Simulation summary

crystal, symmetry, case, theory, result
RaPbF6, P21/c, -, r²SCAN, shear modulus 17 GPa; Young's modulus 46 GPa
Ac4AsS3, I4/mmm, -, r²SCAN, net moment 0.0 μB/atom
LiVO3, R3c, -, r²SCAN, volume 9 Å³/atom
Mg2HgAs2(1 1 2) slab, I41/acd, -, r²SCAN, ionization energy 4.6 eV
MgBeSe2, Pna21, temperature: 300, r²SCAN+rVV10, lattice thermal conductivity along c at 300 K by the Boltzmann equation in r2SCAN 14.56 W/(m K); rise in the lattice thermal conductivity in r2SCAN with dispersion forces at 300 K with one isotope of each element 8.6 %
NiGeS, Pmn21, -, r²SCAN+rVV10, net moment 0.0 μB/atom
Cu2AgSnP7, P21/m, -, r²SCAN, energy of formation -0.1 eV/atom
Al4Si4C7, P-3m1, -, HSE, volume 11 Å³/atom
YNb3O6, P6322, -, HSE, energy of formation -2.9 eV/atom
Dy2RhAg(2 1 1) slab, Fm-3m, -, r²SCAN, surface energy 1.2 J/m2
Ca2BN2, R-3m, -, GGA-PBEsol, volume 20 Å³/atom
KSbS2, C2/c, -, a fit to the RPA's screening (on r²SCAN's bands), inverse range of the screening 1.17 Å⁻¹